Calculated properties

With r2SCAN meta-GGA, we obtain for ZrMo<sub>3</sub>B<sub>2</sub>C<sub>2</sub> (space group Amm2, No. 38) a volume of 11.0 Å³/atom.

With r2SCAN meta-GGA, we obtain for CoNiAs<sub>2</sub> (space group P-3m1, No. 164) a volume of 13.8 Å³/atom.